[GFN1-xTB (tight binding)] Ge (P43212): shear modulus (Hill average) = 38.34 GPa, Young's modulus (Hill average) = 94.55 GPa, energy relative to the P63/mmc structure = 144.9 meV/atom, Poisson's ratio (Hill average) = 0.233, Vickers hardness (empirical estimate) = 5.789 GPa; vs expt.: Ge (Fd-3m): shear modulus 54.8 GPa, Young's modulus 138 GPa, microindentation hardness 7.644 GPa; Ge (cubic, Fd-3m): Poisson's ratio 0.278
[SevenNet-0 (machine-learned potential)] orthorhombic GaB3As4 (Pmm2): shear modulus (Hill average) = 43.58 GPa, Young's modulus (Hill average) = 114.2 GPa, Poisson's ratio (Hill average) = 0.310, Vickers hardness (empirical estimate) = 6.581 GPa, longitudinal speed of sound in a polycrystal = 5.487 km/s, transverse speed of sound in a polycrystal = 2.877 km/s
[SevenNet-0+D3(BJ) (machine-learned potential)] orthorhombic LiGaO2 (Pna2_1): shear modulus (Hill average) = 41.03 GPa, Young's modulus (Hill average) = 106.8 GPa, Poisson's ratio (Hill average) = 0.301, longitudinal speed of sound in a polycrystal = 5.892 km/s, transverse speed of sound in a polycrystal = 3.144 km/s, elastic Debye temperature = 472.1 K; vs expt.: transverse speed of sound 3500 m/s (orthorhombic, class 2mm, piezoelectrically stiffened shear mode v4D)
[MACE-MPA-0 (machine-learned potential)] tetragonal Li2PtH4 (I4/mmm): shear modulus (Hill average) = 19.12 GPa, Young's modulus (Hill average) = 49.40 GPa, elastic constant C11 = 99.95 GPa, elastic constant C12 = 7.43 GPa, elastic constant C13 = 16.73 GPa, elastic constant C33 = 75.96 GPa
[revPBE+D3(BJ)] rock salt CdSe, NaCl-type starting structure: shear modulus (Hill average) = 32.82 GPa, Young's modulus (Hill average) = 85.29 GPa, elastic constant C11 = 135.2 GPa, elastic constant C12 = 38.80 GPa, elastic constant C44 = 25.26 GPa, Poisson's ratio (Hill average) = 0.300; vs expt.: CdSe (P63mc): shear modulus 15.3 GPa, Young's modulus 50 GPa, Poisson's ratio 0.37
[GGA-PBEsol] orthorhombic SrPbSn2O6 (Pmm2): shear modulus (Hill average) = 78.42 GPa, Young's modulus (Hill average) = 199.2 GPa, Poisson's ratio (Hill average) = 0.270, longitudinal speed of sound in a polycrystal = 5.705 km/s, transverse speed of sound in a polycrystal = 3.201 km/s
[optB88-vdW] trigonal HfSnSe4 (P-3m1): shear modulus (Hill average) = 19.62 GPa, Young's modulus (Hill average) = 49.18 GPa, elastic constant C11 = 110.8 GPa, elastic constant C12 = 26.25 GPa, elastic constant C13 = 11.65 GPa
[SevenNet-0 (machine-learned potential)] cubic Ni4MnAl3 (Im-3m): shear modulus (Hill average) = 33.17 GPa, Young's modulus (Hill average) = 92.39 GPa, elastic constant C11 = 154.0 GPa, elastic constant C12 = 138.3 GPa, elastic constant C13 = 138.5 GPa, elastic constant C33 = 153.7 GPa
[SevenNet-0 (machine-learned potential)] Sr2CaO3 (P-3m1): shear modulus (Hill average) = 53.56 GPa, Young's modulus (Hill average) = 133.0 GPa, elastic constant C11 = 155.8 GPa, elastic constant C12 = 51.84 GPa, elastic constant C13 = 50.03 GPa, elastic constant C33 = 157.9 GPa
[PET-OMat-S (machine-learned potential)] A-type La2O3: shear modulus (Hill average) = 36.19 GPa, Young's modulus (Hill average) = 98.13 GPa, elastic constant C11 = 196.7 GPa, elastic constant C12 = 118.0 GPa, elastic constant C13 = 78.75 GPa, elastic constant C33 = 125.5 GPa
[RPBE+D3] cubic Sn (Pm-3m): shear modulus (Hill average) = 14.08 GPa, Young's modulus (Hill average) = 38.52 GPa, elastic constant C11 = 114.9 GPa, elastic constant C12 = 15.41 GPa, elastic constant C44 = 3.78 GPa, Poisson's ratio (Hill average) = 0.368; vs expt.: Sn (beta (white tin), I41/amd): Poisson's ratio 0.33; Sn (body-centred tetragonal, I41/amd): Young's modulus 55 GPa; Sn (tetragonal, I41/amd): shear modulus 20.4 GPa (polycrystal)
[GGA-PBE] tetragonal Pb2ZrTiO6 (P4/mmm): shear modulus (Hill average) = 83.31 GPa, Young's modulus (Hill average) = 213.7 GPa, energy relative to the R3m structure = 35.26 meV/atom, Poisson's ratio (Hill average) = 0.282, longitudinal speed of sound in a polycrystal = 5.876 km/s; vs expt.: PbZr0.5Ti0.5O3 (alloy): shear modulus 30 GPa (ceramic, sample possibly porous)
[MACE-MPA-0 (machine-learned potential)] MgZnSc4O8 (F-43m): shear modulus (Hill average) = 70.23 GPa, Young's modulus (Hill average) = 182.1 GPa, elastic constant C11 = 217.8 GPa, elastic constant C12 = 114.4 GPa, elastic constant C44 = 86.24 GPa, Poisson's ratio (Hill average) = 0.296
[MACE-MPA-0 (machine-learned potential)] tetragonal SnPbSi6 (P-42m): shear modulus (Hill average) = 26.64 GPa, Young's modulus (Hill average) = 70.30 GPa, elastic constant C11 = 91.12 GPa, elastic constant C12 = 47.86 GPa, elastic constant C13 = 52.87 GPa, elastic constant C33 = 94.05 GPa
[MACE-MPA-0 (machine-learned potential)] tetragonal Li2CoSe2 (P-4m2) (remark: not the ground state): shear modulus (Hill average) = 12.18 GPa, Young's modulus (Hill average) = 31.92 GPa, elastic constant C11 = 52.20 GPa, elastic constant C12 = 14.90 GPa, elastic constant C13 = 18.36 GPa, elastic constant C33 = 44.40 GPa
[PET-MAD-S 1.6 (machine-learned potential)] trigonal S (P3_121): shear modulus (Hill average) = 4.88 GPa, Young's modulus (Hill average) = 12.67 GPa, elastic constant C11 = 7.22 GPa, elastic constant C12 = 3.44 GPa, elastic constant C13 = 5.73 GPa, elastic constant C33 = 95.03 GPa; vs expt.: S (Fddd): Young's modulus 19.5 GPa; S (amorphous, glassy): shear modulus 2.1 GPa (273 K)
[EAM (force field)] cubic NiPtCuAl (F-43m): shear modulus (Hill average) = 30.65 GPa, Young's modulus (Hill average) = 86.11 GPa, elastic constant C11 = 158.8 GPa, elastic constant C12 = 146.8 GPa, elastic constant C44 = 75.68 GPa, Poisson's ratio (Hill average) = 0.405
[MACE-MPA-0 (machine-learned potential)] monoclinic Mg3CuO4 (Cm): shear modulus (Hill average) = 35.36 GPa, Young's modulus (Hill average) = 97.23 GPa, Poisson's ratio (Hill average) = 0.375, longitudinal speed of sound in a polycrystal = 6.917 km/s, transverse speed of sound in a polycrystal = 3.096 km/s, elastic Debye temperature = 463.7 K
[PET-OMat-S (machine-learned potential)] monoclinic ordered Zr0.5Hf0.5Si (P2_1/m): shear modulus (Hill average) = 88.81 GPa, Young's modulus (Hill average) = 220.9 GPa
[MACE-MPA-0 (machine-learned potential)] hexagonal SrLiSn (P6_3/mmc): shear modulus (Hill average) = 18.87 GPa, Young's modulus (Hill average) = 44.55 GPa, elastic constant C11 = 59.70 GPa, elastic constant C12 = 16.23 GPa, elastic constant C13 = 6.03 GPa, elastic constant C33 = 39.92 GPa
[Stillinger-Weber (force field)] trigonal Cd2ZnS3 (P3m1): shear modulus (Hill average) = 40.12 GPa, Young's modulus (Hill average) = 101.8 GPa, elastic constant C11 = 133.5 GPa, elastic constant C12 = 45.36 GPa, elastic constant C13 = 42.76 GPa, elastic constant C33 = 133.5 GPa
[GGA-PBEsol] Cd6S5Se (P-3m1): shear modulus (Hill average) = 36.32 GPa, Young's modulus (Hill average) = 94.99 GPa, elastic constant C11 = 128.2 GPa, elastic constant C12 = 57.84 GPa, elastic constant C13 = 60.82 GPa, elastic constant C33 = 125.3 GPa
[PET-OMAD-S (machine-learned potential)] trigonal In3As2Sb (P3m1): shear modulus (Hill average) = 21.74 GPa, Young's modulus (Hill average) = 56.56 GPa, elastic constant C11 = 80.88 GPa, elastic constant C12 = 31.53 GPa, elastic constant C13 = 28.26 GPa, elastic constant C33 = 87.85 GPa
[PET-OMat-S (machine-learned potential)] orthorhombic Co4GaGe3 (Pmc2_1): shear modulus (Hill average) = 69.38 GPa, Young's modulus (Hill average) = 179.0 GPa